gas-phase dissociative electron attachment e⁻ + P(OMe)2 → P(OMe) + OCH3⁻ | r²SCAN-D4//ωB97X-D3(BJ) (remark: not checked against measurements) | thermochemical threshold energy at 0 K 1.99 eV
gas-phase ion-pair formation e⁻ + SiMe3(dmae) → SiMe3⁻ + dmae⁺ (rearranged) + e⁻, dmae: 2-dimethylaminoethoxo | B2GP-PLYP-D3(BJ)//ωB97X-D3(BJ) (remark: not checked against measurements) | thermochemical threshold energy at 0 K 9.04 eV
dissociative electron ionisation of isolated CF3CHFCHF2 to CHF2CHCF3⁺ + F + 2e⁻ (cation rearranged), parent molecule: 1,1,1,2,3,3-hexafluoropropane | ωB97M-V//ωB97X-D3(BJ) | thermochemical threshold energy at 0 K 13.69 eV
gas-phase dissociative electron attachment e⁻ + SiEtCl3 → SiCl3 + C2H5⁻ | ωB97M-V//ωB97X-D3(BJ) (remark: not checked against measurements) | thermochemical threshold energy at 0 K 4.17 eV
ReBr4 + Br⁺ + 2e⁻ channel in the electron ionization of gas-phase ReBr5 | B2GP-PLYP-D3(BJ)//ωB97X-D3(BJ) (remark: not checked against measurements) | thermochemical threshold energy at 0 K 13.98 eV
gas-phase dissociative ionization e⁻ + BH2(NEtMe) → BH2 + NEtMe⁺ (rearranged) + 2 e⁻ | B2GP-PLYP-D3(BJ)//ωB97X-D3(BJ) (remark: not checked against measurements) | thermochemical threshold energy at 0 K 10.73 eV
gas-phase dissociative ionization e⁻ + In(allyl)Me → In(allyl)⁺ + CH3 + 2 e⁻ | CCSD(T)//ωB97X-D3(BJ) (remark: not checked against measurements) | thermochemical threshold energy at 0 K 7.73 eV
dissociative attachment process e + SiHBrI2 → I + SiHBrI⁻ in the gas phase | PBE0-D3(BJ)//ωB97X-D3(BJ) (remark: not checked against measurements) | thermochemical threshold energy at 0 K 0.42 eV
the gas-phase dissociative ionization e⁻ + TaF4(NHtBu) → TaF3(NHtBu)⁺ + F + 2 e⁻ | ωB97M-V//ωB97X-D3(BJ) (remark: not checked against measurements) | thermochemical threshold energy at 0 K 12.41 eV
gas-phase ion-pair formation e⁻ + Nb(OEt)3 → Nb(OEt)2⁺ + OEt⁻ + e⁻ | ωB97M-V//ωB97X-D3(BJ) (remark: not checked against measurements) | thermochemical threshold energy at 0 K 9.11 eV
the gas-phase dissociative ionization e⁻ + NbFCl2 → NbFCl + Cl⁺ + 2 e⁻ | CCSD(T)//ωB97X-D3(BJ) (remark: not checked against measurements) | thermochemical threshold energy at 0 K 17.26 eV
MoCl4 + Cl⁺ + 2e⁻ channel in the electron ionization of gas-phase MoCl5 | CCSD(T)//ωB97X-D3(BJ) (remark: not checked against measurements; some of this molecule's thresholds have a large triples correction) | thermochemical threshold energy at 0 K 14.75 eV